fcc Cu Σ5(310)[001] STGB (Co on a host site at the boundary), GB coverage of one Co atom per 0.20 nm², uniaxial strain along the GB normal at 0 K with no lateral strain, 40-site bicrystal supercell, shortest dimension 3.6 Å, 12 Å between GBs, zero strain at the solute-free bicrystal length, positive in tension | RPBE | normal stress under 0% tensile strain: 1.0 GPa | normal stress under 3% tensile strain: 4.9 GPa | normal stress under 6% tensile strain: 8.1 GPa
gaseous SnClI3 | ωB97X-D3(BJ) | permanent electric dipole moment (μ): 1.19 D
bixbyite indium oxide in Ia3̄, No. 206, Na incorporated on the In sublattice, In site with C2 symmetry, charge state -2, free-carrier scattering neglected, defect concentration 1 × 10²⁰ cm⁻³ | HSE06 (partly with r2SCAN force constants) + T-matrix and Boltzmann transport (remark: the same calculation in r2SCAN missed its lab check on dopants that give free carriers; the defect's scattering is probably a little low; the change in the bonds probably reaches beyond the atoms calculated) | average phonon-defect scattering rate at 0.5 THz due to force-constant changes only: 0.017 ns⁻¹ | average phonon-defect scattering rate at 1 THz due to force-constant changes only: 0.29 ns⁻¹ | average phonon-defect scattering rate at 1.5 THz due to force-constant changes only: 1.8 ns⁻¹ | average phonon-defect scattering rate at 2 THz due to force-constant changes only: 13 ns⁻¹ | average phonon-defect scattering rate at 3 THz due to force-constant changes only: 67 ns⁻¹ | average phonon-defect scattering rate at 4 THz due to force-constant changes only: 78 ns⁻¹
amorphous oxide of In and Ga in the atomic ratio 2:1, O atom (bonded to 2 In and 1 Ga at 1.94 to 2.15 Å), sample 7, generated by quenching, no defect introduced | r2SCAN with semicore states (remark: such values missed their lab check; a learned potential made the glass) | ¹⁷O quadrupole coupling constant (C_Q): -2.90 MHz
tetragonal molybdenum disilicide (MoSi₂) in I4/mmm, No. 139, freestanding 2.94-nm-thick (110)-oriented thin film, 13 layers of atoms, upper face decorated with ordered oxygen adatoms at an areal density of 5.6 nm⁻² | r2SCAN meta-GGA | adsorption height of O relative to the highest film atom: 1.17 Å | shortest O(ads)–Si interatomic distance: 1.81 Å | shortest O(ads)–Mo interatomic distance: 2.21 Å
wurtzite gallium nitride in P6₃mc, No. 186, Ge incorporated on the Ga sublattice next to a missing N atom, charge +1, spin 1/2, about C3v symmetry, nucleus: Ga with 3 N at 1.94 Å, 3.19 Å from the atom with the most spin, mean of 3 alike | DD-PBE0 on HSE06 geometries (remark: the isotropic part lacks core polarization) | A_iso(⁶⁹Ga): 278 MHz | Ga-69 dipolar hyperfine constant A_dip (A∥ = A_iso + 2A_dip): 16.4 MHz
zincblende gallium arsenide in F4̄3m, No. 216, Se incorporated on the As sublattice next to a missing Ga atom, charge -1, spin 1/2, about Cs symmetry, nucleus: Ga with 4 As at 2.43 to 2.48 Å, 2.43 Å from the atom with the most spin, mean of 2 alike | HSE06 hybrid DFT (remark: probably depends on the cell's size; rough, as it's sensitive to the k-mesh; the isotropic part lacks core polarization) | smallest-magnitude principal value of the ⁶⁹Ga hyperfine tensor: -30.5 MHz | gallium-69 hyperfine parameter along the principal axis of second-strongest coupling: -36.2 MHz | ⁶⁹Ga A-tensor eigenvalue of largest magnitude: -38.0 MHz
Cu solute at the fcc Al Σ3 (112)[11̄0] STGB, occupying Al lattice sites, 2.56 solutes per nm² | r2SCAN + Landauer transport (remark: this method missed its lab check on pure metals' clean boundaries; the solute changed the boundary's structure; may not be converged) | RA_doped − RA_clean: 0 fΩ m² | AR: 0.339 fΩ m² | mean electron reflectance: 32.4 % | area-normalized Landauer conductance: 0.9562 ×10¹⁵ S/m²
initially bare cubic TaN(100), after adsorbing 20.8 F per nm², reaction F(g) → F(surface), 0.77 nm² cell | r2SCAN+rVV10 (remark: not checked against measurements; a rebuilt layer, which a real surface needn't reach; r2SCAN+rVV10's magnetism here may be an artefact; the slab may be too thin; the starting surface has a lower form) | mean energy change of the reaction on going from zero to this coverage: -5.50 eV
a Ge dangling bond (backed by three Ge) with N in place of the Ge near the interface of SiO2 on Ge(001), 1.0 Å into the Ge from interface 2 | HSE06 hybrid DFT (remark: one site in one model; this method missed its lab check) | isotropic 73Ge hyperfine parameter at the most spin-polarized atom in charge state -1: -182.4 MHz
amorphous In-Zn oxide (In:Zn = 2:1), O atom (bonded to 4 In; 3.65 Å from the defect) at an O vacancy holding one H (charge +1; as H on metal; the missing O was bonded to 1 In and 2 Zn; nearest metals Zn at 1.9 Å, In at 1.9 Å, Zn at 2.4 Å, In at 3.4 Å and In at 3.5 Å) | HSE06 on r2SCAN geometries (remark: such values missed their lab check; a learned potential made the glass) | ¹⁷O quadrupole coupling constant (C_Q): 2.43 MHz
amorphous In-Zn oxide (In:Zn = 1:3), O atom (bonded to 2 In and 2 Zn; 2.38 Å from the defect) at interstitial H (charge -1; as H on metal; nearest metals Zn at 1.7 Å, Zn at 1.8 Å, Zn at 2.4 Å, Zn at 3.0 Å and Zn at 3.3 Å) | r2SCAN meta-GGA (remark: such values missed their lab check; a learned potential made the glass; it may ionize in a larger cell; usually not the lowest form at this charge) | ¹⁷O quadrupole coupling constant (C_Q): 3.17 MHz | quadrupolar asymmetry parameter η_Q: 0.09
Ta substituting for W in amorphous W₆₄B₂₀N₁₆, mean value over the sites sampled | r2SCAN meta-GGA (remark: a learned potential made the glass) | Bader partial charge of tantalum: 1.30 e | Bader volume of Ta: 12.6 Å^3 | μ(Ta): 0 Bohr magnetons | distance from Ta to its nearest neighbor: 2.11 Å
F-terminated α-quartz SiO₂(0001) (9.7 F/nm²), etch step (*O)2SiF2 + HF(g) + H2O(g) → (*O)SiF3 + *OH + H2O(g) (HF breaking the Si-O back bond, with H2O as the proton's relay), periodic slab with a lateral area of 1.44 nm² | rev-vdW-DF2//r2SCAN+rVV10 (remark: r2SCAN+rVV10 missed its lab check on barriers; a barrierless path may exist; the saddle may be that of another motion) | forward barrier from the adsorbed state: 0.77 eV | transition-state energy relative to the separated reactants: 0.04 eV | E(TS) − E(adsorbed products): 0.55 eV
amorphous Ga-Zn oxide (Ga:Zn = 1:2), Zn atom (bonded to 4 O; 3.44 Å from the defect) at an O vacancy with one H 3.9 Å away (charge -1; as H on metal; the missing O was bonded to 1 Ga and 3 Zn; the metals nearest to the vacant site are Zn at 1.5 Å, Zn at 1.6 Å, Zn at 1.8 Å, Zn at 2.0 Å and Zn at 3.3 Å) | r2SCAN meta-GGA (remark: such values missed their lab check; a learned potential made the glass; metals trap two of the electrons, and in HSE06 such forms are almost never as stable as charge +1; the sign means little, as η is near 1) | nuclear quadrupole coupling constant C_Q of ⁶⁷Zn: 9.7 MHz | quadrupolar asymmetry parameter η_Q: 0.97
cubic cadmium telluride (CdTe) in F4̄3m, No. 216, one-dimensional strain normal to (111), laterally clamped | r2SCAN meta-GGA | min. phonon freq. (12% tensile strain, small-supercell q-points, excl. Γ acoustic modes, imaginary if < 0): 0.98 THz
palladium at the Σ7 (0001) twist grain boundary in hexagonal close-packed ruthenium, 1.33 nm² per solute atom | r2SCAN meta-GGA (remark: this method missed its lab check) | segregation energy at the preferred site with respect to the substitutional position in bulk Ru (negative = exothermic): -0.44 eV
bare InAs(110) surface, etch step *InBr + Br2(g) → *InBr-Br + Br (on 1 As), where Br is shared with In (Br2 splitting its Br-Br bond; once the site has reacted with 1 Br2), lateral cell area of 1.57 nm² | RPBE//r2SCAN+rVV10 (remark: not checked against measurements; a barrierless path may exist; a higher saddle may lie on the way; a lower path may exist; other bonds change too; the product isn't quite the equation's; the saddle covers only a later part of the step; the saddle covers only part of the step) | E_a,rev: 0.03 eV
antipolar orthorhombic (Pbca) ZrO₂ doped with 12.5 cat.% Ga, charge-compensated by oxygen vacancies on 3.12% of the O sites, in-plane lattice fixed to the polar phase's (001) plane at +2% biaxial strain, most stable orientation of this phase, one Zr₂₈Ga₄O₆₂ special quasirandom structure | HSE06 on r2SCAN+rVV10 geometries (remark: not checked against measurements) | computed energy band gap (counting any defect levels): 5.11 eV
reaction N2H4* → 2 NH2* on Rh(211) precovered with 1.7 hfac per nm², 1.78 nm² cell, hfac: hexafluoroacetylacetonate | optB88-vdW//rev-vdW-DF2 (remark: the same calculation in rev-vdW-DF2 missed its lab check on clean surfaces' barriers; the layer has a lower arrangement that the search missed; the search may have missed a lower arrangement of the layer) | reverse barrier referenced to the products adsorbed separately: 2.18 eV
amorphous In-Zn oxide (In:Zn = 1:5), O atom (bonded to 2 In and 1 Zn; to 2 In and 2 Zn without the defect; 2.76 Å from the defect) at an O vacancy holding one H (charge -1; as H on metal; the missing O was bonded to 2 In and 1 Zn; nearest metals In at 1.7 Å, Zn at 1.8 Å, In at 2.6 Å, Zn at 2.8 Å and In at 3.0 Å) | r2SCAN meta-GGA (remark: such values missed their lab check; a learned potential made the glass; it may ionize in a larger cell; metals trap two of the electrons, and in HSE06 such forms are almost never as stable as charge +1; the sign means little, as η is near 1) | ¹⁷O quadrupole coupling constant (C_Q): 2.28 MHz | quadrupolar asymmetry parameter η_Q: 0.95
tetragonal niobium arsenide (NbAs) in I4₁md, No. 109, freestanding 1.13-nm-thick (112)-oriented thin film, 10 atomic planes, asymmetric terminations, Nb-terminated upper surface with an ordered array of 3.2 F adatoms per nm², 300 K, current parallel to [11̄0] | PBEsol on rescaled r2SCAN geometries (remark: not checked against measurements; functionals differ widely on its moments) | G_ball/W (ΔE_F = -0.2 eV): 2.11 G₀/nm | G_ball/W (ΔE_F = -0.1 eV): 2.80 G₀/nm | G_ball/W (ΔE_F = +0.1 eV): 3.46 G₀/nm | G_ball/W (ΔE_F = +0.2 eV): 3.39 G₀/nm
near-interface V_O, amorphous SiO₂ on 1L MoS₂, 2-coordinate site (bonded to Si) in a-SiO₂, 5.1 Å away from interface 1, electron chemical potential at the single-layer MoS₂ VBM, O₂ molecules as reservoir | r2SCAN+rVV10 (remark: one site in one model; not converged with the cell's size; not checked against measurements) | defect formation energy in charge state +2: 5.40 eV
SiC in P63mc, As on Si's site at the Si core of the basal 90° Shockley partial, 4H polytype, Burgers vector 1/3⟨1-100⟩, line along ⟨11-20⟩, glide plane (0001), core structure: glide set, with the single-period reconstruction, one defect per 12.3 Å of line | HSE06 on r2SCAN geometries (remark: the same calculation in r2SCAN missed its lab check in Si) | dislocation binding energy of the defect with charge +1, positive if attractive: 0.82 eV
SiH₂I adsorbed on Ni-terminated δ-Ni₂Si(100) (axes b < a < c) precovered with 13.4 Si per nm², simulation cell of 1.05 nm² in the surface plane | rev-vdW-DF2 (remark: the surface itself rearranges) | minimum Si(ads)-Si(surf) bond distance: 2.35 Å | Si-H bond length of the adsorbed species: 1.49 Å | Si-I bond length of the adsorbed species: 2.49 Å
tetragonal niobium trialuminide (NbAl₃) in I4/mmm, No. 139, D0₂₂, isotropic in-plane tension of (001), free to relax along the normal | r2SCAN meta-GGA | strain energy at 0.8% biaxial strain: 2.2 meV atom⁻¹ | strain energy at 2% biaxial strain: 13.0 meV atom⁻¹ | strain energy at 4% biaxial strain: 49.1 meV atom⁻¹ | strain energy at 6% biaxial strain: 104.3 meV atom⁻¹ | strain energy at 8% biaxial strain: 175.1 meV atom⁻¹ | strain energy at 10% biaxial strain: 258.1 meV atom⁻¹
Al₃O₃N in the amorphous state, reaction Al-O + HCl → Al-Cl + H-O of one molecule with one Al-O bond, minimum encountered when sampling such bonds | r2SCAN+rVV10 (remark: this method missed its lab check on reaction energies; a learned potential made the glass; the search is unsure in glasses with a metal; the attacked bond doesn't fully break) | energy change on reaction, starting from the free gas and the gas-free glass (negative when favoured): 0.11 eV
Si₃₀C₁₀O₅₅H₃₀ supercell representing OSG (SiCOH) with 1 terminal methyl per 3 Si, reaction Si-CH3 + CH3OH → Si-OCH3 + CH4 of one molecule with one Si-CH3 bond, at one 1.83 Å Si–C linkage selected for a low-energy saddle point, target Si bonded to 3 O and 1 C, leaving C to 3 H and 1 Si, with Si–C–X angles of 108°, 112° and 113° | r2SCAN on r2SCAN+rVV10 geometries (remark: not checked against measurements; the glass is a bond-switching model) | pre-reactive complex energy relative to the separated reactants (free molecule and empty glass): -0.22 eV
orthorhombic titanium disilicide (TiSi₂) in Fddd, No. 70, randomly distributed substitutional Sn on Si sites, 9% of Si sites, equivalent to 6.2 per 100 total lattice sites, no thermal vibrations, isotropic average | LDA + Kubo-Greenwood on PBEsol geometries (remark: the extrapolation to zero broadening is over 20% unsure) | residual resistivity ρ_0: 13.1 micro-ohm cm | residual electrical resistivity normalized by defect concentration: 2.1 μΩ cm per % of sites
Si vacancy near the interface of Hf₀.₅Zr₀.₅O₂/SiO₂ on Si (001), on the Si side, 7.2 Å from interface 1 (SiO₂ on the top (001) face of Si), site with 4 Si nearest neighbors | HSE06 hybrid DFT (remark: one site in one model) | net spin polarization N↑ − N↓ in charge state +1: 1 Bohr magnetons | shortest Si-Si distance across the vacancy in charge state +1: 3.54 Å | Hirshfeld spin on the main spin-bearing atom, Si, q = +1: 0.47 Bohr magnetons
SiHCl₃* dissociation to SiHCl₂* + Cl* on the (101̄2) face of Si-terminated NbSi₂ carrying 7.8 CH₃ per nm², simulation cell of 1.53 nm² in the surface plane | harmonic transition-state theory on optB88-vdW//rev-vdW-DF2 (remark: the same calculation in rev-vdW-DF2 missed its lab check on clean surfaces' barriers; the barrier may be too high, as the path starts above the reactants' lowest state; the surface itself rearranges; the layer rearranges into a higher form than its reference, and a lower one may exist; may include a further rebuilding of the surface; the barrier may be too low, as DFT didn't follow the whole path) | log10(s_r) at 300 °C, with s_r the reactive sticking coefficient without blocking by the layer: -21.7
adsorbate-free W₂N(001) (tetragonal, β-Mo₂N prototype), ordered monolayer of the phosphonic acid C8H19O3P (R-PO(OH)2 → RPO3H* + ½ H2, R = octyl), areal density 3.64 nm⁻², 2-molecule supercell | rev-vdW-DF2 (remark: not checked against measurements; the uncoated surface has a lower, rebuilt form) | ΔE_rxn per molecule (vs uncoated surface + gas, negative if favourable): -4.05 eV | energy change per unit area on reaction of the gas with the uncoated surface (negative if energy is released): -14.8 eV/nm²